DFT results

r²SCAN run on Heusler Au2InTm (space group Fm-3m), (100)-oriented surface, outermost layer half a plane of Au, subsurface TmIn finished: outer atoms move out from slab middle (Au) = -0.25 Å